Computed values

- trigonal AlAuS2 in P3m1, #156: DFT-PBEsol average electron effective mass 0.31 m_e
- monoclinic ordered In0.75Ga0.25Te0.25Se0.25S0.5 in Pm, #6, 1/1 superlattice: MN12-SX calculated E_g 1.40 eV